Computed values

(101) surface of α-cristobalite SiO2 with 4.9 Q³ silanols/nm², band of the Si-O stretch of OH bonded to Si (mixed with the bend of OH bonded to Si; motion of the slab's own bonds; the lower in wavenumber of 2 such; 3 modes per cell) at the reacting site before the step O-H* + Hf(MeCp)2Me(OMe) → O-Hf(MeCp)2Me* + MeOH, simulation cell of 1.6 nm² by r²SCAN+rVV10 (remark: such values missed their lab check in r2SCAN+rVV10) → intensity-weighted mean harmonic frequency 907 1/cm